Simulation summary

ωB97X-D3(BJ) predicts that gaseous BCl(OiPr)⁻ (singlet, in loosely held pieces, anion of: chloro(isopropoxo)boron) has a zero-point energy of 2.747 eV.
DFT (r2SCAN) gives an In atom (bonded to 6 O; 2.76 Å from the defect) at interstitial H (charge +1; as a hydroxyl; nearest metals In at 2.8 Å, Ga at 2.9 Å, In at 2.9 Å, In at 3.1 Å and In at 3.1 Å) in amorphous In-Ga oxide (In:Ga = 3:1) (remark: not checked against measurements; a learned potential made the glass; includes a lasting rearrangement of the glass; without the cell's charged background, about 0.2 eV higher per unit of positive charge; with the core hole its sign may differ) an initial-state In 1s binding-energy shift (relative to its element's mean in the defect-free film) of -0.20 eV and an initial-state In 1s binding-energy shift (relative to the same atom without the defect) of 0.03 eV.
LAK ΔSCF on r²SCAN geometries gives an O atom (bonded to 2 Zr at 2.08 to 2.28 Å and 2 Hf at 2.16 to 2.21 Å; 2.4 Å from the defect's centre; 4.1 Å into the orthorhombic Hf0.5Zr0.5O2 from the electrode's outer plane that the polarization points away from) at an O vacancy (3.8 Å into the orthorhombic Hf0.5Zr0.5O2 from the electrode's outer plane that the polarization points away from) in a stack of orthorhombic Hf0.5Zr0.5O2 between TiN(111) electrodes with 5.6 more O per nm² (remark: atoms' shifts narrowly missed their lab check; one small model of the interface; the oxide has a head-to-head domain wall; the shift's zero is unsure by a few tenths of an eV) a core-level O 1s binding-energy shift (relative to the mean line 3 to 5.5 Å from the metal in the orthorhombic Hf0.5Zr0.5O2 without the defect) of 0.03 eV.
transition-state theory on rev-vdW-DF2//r²SCAN+rVV10 predicts that the reaction OH* + benzotriazole → C6H4N3* + H2O on a-Al2O3 (7.2 OH/nm²) (surface cell area 1.11 nm², p = 10 Pa) (remark: this method missed its lab check on sticking probabilities; a higher saddle may lie on the way; includes a surface proton's move; one patch of a glass that a learned potential made; other bonds change too; the slab has a lower form) has a Arrhenius activation energy of the reaction from the adsorbed state (250 °C) of 0.57 eV and a log10 of the rate constant of the reaction from the adsorbed state in s⁻¹ (250 °C) of 6.9.